Computed values

## CoIn2 in No. 123
hybrid DFT (HSE06) results
lowest optical phonon at the zone centre (negative if imaginary): 78.21 cm⁻¹